Formula & Symmetry & Case & Functional & Remark & Result \\
\hline
Hf6PtAl2 intermetallic & P-62m, hexagonal & -3% biaxial strain in the (11-20) plane & DFT-PBEsol & without LO-TO splitting & top optical phonon 337 cm-1 \\
Pt4Pd6LiCu intermetallic & I4/mmm, tetragonal & - & DFT-PBEsol & - & longitudinal speed of sound in a polycrystal 4.390 km/s; transverse speed of sound in a polycrystal 2.097 km/s; elastic Debye temperature 290.4 K \\
Zr2Sn & Cmmm & - & DFT-r2SCAN & - & lowest optical phonon at the zone centre (negative if imaginary) 94.32 cm⁻¹ \\
ordered Cd0.75Zn0.25Se0.75Te0.25 & Pm, monoclinic & -0.8% biaxial strain in the (010) plane & DFT-HSE06 & - & longest distance from Cd to its first shell of neighbours 2.821 Å; strain normal to the (010) plane 0.799 % \\
Y3Ru2Ni intermetallic & P4/mmm, tetragonal & - & DFT-r2SCAN & - & lowest optical phonon at the zone centre (negative if imaginary) 65.89 cm⁻¹ \\
Ta2AuGa intermetallic & Cmm2, orthorhombic & - & HSEsol+SOC & - & theoretical band gap 0.0 eV \\
Ge2BiAsTe5 & Cm, monoclinic & - & DFT-PBEsol & - & lowest optical phonon at the zone centre (negative if imaginary) -48.19 cm⁻¹ \\
cesium gold sulfide (CsAuS3) & C2/c, monoclinic & - & rSCAN & doubtful & mean electron mass 1.02 m_e \\